Calculated properties

With r²SCAN-D4//ωB97X-D3(BJ), we obtain for dissociative electron ionisation of an isolated AlCl2(NiPr2) molecule into AlCl(NiPr2)⁺, atomic chlorine and 2 outgoing electrons (remark: not checked against measurements) a 0 K thermochemical threshold energy of 11.25 eV.
Calculations on the gas-phase dissociative electron attachment e⁻ + CH2CN → CN⁻ + CH2 (parent molecule: cyanomethyl radical) with CCSD(T)//ωB97X-D3(BJ) (remark: not checked against measurements) yield a 0 K thermochemical threshold energy of 1.95 eV.
With PBE0-D3(BJ)//ωB97X-D3(BJ), we obtain for dissociative electron ionisation of an isolated AlBr3 molecule into AlBr2⁺, atomic bromine and 2 outgoing electrons (remark: not checked against measurements) a 0 K thermochemical threshold energy of 11.74 eV.
Calculations on the gas-phase dissociative ionization e⁻ + IrCl2(OH) → IrCl2 + OH⁺ + 2 e⁻ with CCSD(T)//ωB97X-D3(BJ) (remark: not checked against measurements; a ground state's spin is unsure) yield a 0 K thermochemical threshold energy of 15.53 eV.
With CCSD(T)//ωB97X-D3(BJ), we obtain for the gas-phase dissociative ionization e⁻ + Si(O)MeCl → SiMeCl⁺ + O + 2 e⁻ (remark: not checked against measurements) a 0 K thermochemical threshold energy of 14.74 eV.
With ωB97M-V//ωB97X-D3(BJ), we obtain for the gas-phase ion-pair formation e⁻ + SiH2(SiMe3) → SiH(SiMe3)⁺ + H⁻ + e⁻ (remark: not checked against measurements) a 0 K thermochemical threshold energy of 9.67 eV.
With PBE0-D3(BJ)//ωB97X-D3(BJ), we obtain for the dissociative attachment process e + SnF(OH) → F + Sn(OH)⁻ in the gas phase (remark: not checked against measurements) a 0 K thermochemical threshold energy of 4.29 eV.
Calculations on the gas-phase dissociative electron attachment e⁻ + SeCl(NMe2) → SeCl⁻ + NMe2 with r²SCAN-D4//ωB97X-D3(BJ) (remark: not checked against measurements) yield a 0 K thermochemical threshold energy of -0.15 eV.
Calculations on the gas-phase dissociative electron attachment e⁻ + TiCl2(OEt) → TiCl(OEt)⁻ + Cl with PBE0-D3(BJ)//ωB97X-D3(BJ) (remark: not checked against measurements) yield a 0 K thermochemical threshold energy of 4.00 eV.
Calculations on the gas-phase dissociative electron attachment e⁻ + TiF2(NH2) → TiF2 + NH2⁻ with B2GP-PLYP-D3(BJ)//ωB97X-D3(BJ) (remark: not checked against measurements) yield a 0 K thermochemical threshold energy of 3.43 eV.
Calculations on electron-impact ion-pair formation from gas-phase Mo(CO)4(OH2) producing Mo(CO)3(OH2)⁻ and CO⁺ with ωB97M-V//ωB97X-D3(BJ) (remark: not checked against measurements) yield a 0 K thermochemical threshold energy of 14.89 eV.
Calculations on the gas-phase DEA pathway of Pd(CO)3 with Pd(CO)2⁻ as the ionic fragment and CO as the neutral fragment with PBE0-D3(BJ)//ωB97X-D3(BJ) (remark: not checked against measurements) yield a 0 K thermochemical threshold energy of 0.15 eV.
Calculations on the gas-phase dissociative ionization e⁻ + SiHMeCl2 → SiHCl2 + CH3⁺ + 2 e⁻ with ωB97M-V//ωB97X-D3(BJ) (remark: not checked against measurements) yield a 0 K thermochemical threshold energy of 13.75 eV.
Calculations on the dissociative attachment process e + NH2Br → Br + NH2⁻ in the gas phase with r²SCAN-D4//ωB97X-D3(BJ) (remark: not checked against measurements) yield a 0 K thermochemical threshold energy of 1.52 eV.
Calculations on the gas-phase dissociative electron attachment e⁻ + BH2(SMe) → BH(SMe) + H⁻ with B2GP-PLYP-D3(BJ)//ωB97X-D3(BJ) (remark: not checked against measurements) yield a 0 K thermochemical threshold energy of 3.82 eV.
Calculations on the gas-phase dissociative ionization e⁻ + GeMe3(SiMe3) → GeMe3⁺ + SiMe3 + 2 e⁻ with r²SCAN-D4//ωB97X-D3(BJ) (remark: not checked against measurements) yield a 0 K thermochemical threshold energy of 9.39 eV.